MeOSi(NMe2)3 (T = 220 °C) was studied in B3LYP-D3(BJ) energies with OrbMol vibrations in transition-state theory and a hole-coating simulation, where its log10 of the slower surface's coated share equals -9.08.